First-principles data

At the r2SCAN level, MoPt3 (space group Pmmm) shows a lattice parameter along the a axis of 2.769 Å, a b-axis length of 3.971 Å and a c of 5.524 Å.